Simulation summary

[r2SCAN meta-GGA] (010) In₃AlN₂As₂ surface (space group Cm, monoclinic), 7.3 Å film: surface energy γ = 0.39 J/m2
[HSE06+D3(BJ)] Ta2MoVS8 (space group Pmm2), Cl substituting for S (next to 2 Ta and 1 V), 12.5% Cl (remark: doubtful: the cell isn't fully relaxed): density of electronic states g(E) within roughly 0.4 eV on either side of the Fermi level = 0.249 states/eV per atom, degree of spin polarisation around EF = -13.51 %, total spin magnetic moment of the cell = 1.02 μB, maximum spin magnetic moment on a single atom = 1.071 μB
[DFT (PBEsol)] KMgCuSe2 (space group P2/c): formation enthalpy = -0.88 eV atom⁻¹
[HSE06 hybrid DFT] (100) ramsdellite TiO₂ surface, 18.8 Å film: theoretical direct gap Eg,dir = 4.341 eV [experimental value: bulk TiO2 (anatase, I41/amd): smallest direct gap = 3.5 eV]
[DFT-LDA] (100) MgHg₂Se₃ surface (space group Imm2, orthorhombic), 10.8 Å film (remark: doubtful: it includes the strain energy of another functional's geometry): surface energy γ = 0.37 J/m2
[DFT (PBEsol)] CdHg2Zn2Te5 (space group C2), (100) surface, 5.0 Å film: VBM depth below vacuum = 5.06 eV
[r2SCAN meta-GGA] monoclinic FeAsO₄, Ti substituting for Fe, 1 in 8 (remark: not the ground state; doubtful): substitution energy E_sub = -4.52 eV
[r2SCAN meta-GGA] Co₂WSiGe (space group Cmcm, orthorhombic): density of electronic states g(E) within roughly 0.4 eV on either side of the Fermi level = 0.694 states/eV per atom, modulus of rigidity (Hill average) = 59.17 GPa, VRH Young's modulus = 163.3 GPa, energy relative to the composition-weighted average of Co₂WSi₂ and Co₂WGe₂ in their I4/mmm forms = 8.664 meV atom⁻¹, VRH Poisson's ratio = 0.380, longitudinal sound velocity vl (polycrystalline) = 5.391 km/s
[DFT (PBEsol)] (001) Pt₂GaSi surface (space group P2₁/m, monoclinic), 6.2 Å film: work function Φ = 3.95 eV
[r2SCAN meta-GGA] (100) Co₂Pt surface (space group Pnma, orthorhombic), 7.7 Å film: density of electronic states g(E) within roughly 0.2 eV on either side of the Fermi level = 0.754 states/eV per atom, degree of spin polarisation around EF = -62.74 %, maximum spin magnetic moment on a single atom = 2.186 μB
[r2SCAN meta-GGA] Ni₆TiGe₄ (space group P6̄m2, hexagonal): mean atomic volume = 12.7 Å³/atom
[DFT (PBEsol)] Ba₂LaAg₅S₆ (space group C2/m, monoclinic) (remark: doubtful: it relaxed to a cell whose proportions differ from the given one's by over 8%): theoretical largest energy gap near the Fermi level = 1.195 eV, theoretical ε(lowest unoccupied) − ε(highest occupied) = 1.195 eV
[r2SCAN meta-GGA] RhAu₈ (space group I4/mmm, tetragonal): density of electronic states g(E) within roughly 0.4 eV on either side of the Fermi level = 0.540 states/eV per atom
[HSE06 hybrid DFT] MgRuO₄, slab cut parallel to the (001) plane, about 10 Å thick (on the ordered crystal's own axes), with S for the outermost O: magnetic moment = 0.33 Bohr magnetons per atom
[DFT (PBEsol)] Sr₅CaSe₆ (space group P6̄2m, hexagonal): energy relative to the composition-weighted average of CaSe and SrSe in their P63/mmc forms = 6.006 meV atom⁻¹, harmonic average of the effective mass of holes over crystal directions = 0.332 m₀
[DFT (PBEsol)] MgSc₂Si₂ (space group P4/mbm, tetragonal): reflectance (589 nm) = 52.66 %, real refractive index (589 nm) = 3.139, optical extinction coefficient at a wavelength of 589 nm = 3.064, real refractive index (193 nm) = 1.348, optical extinction coefficient at a wavelength of 193 nm = 2.343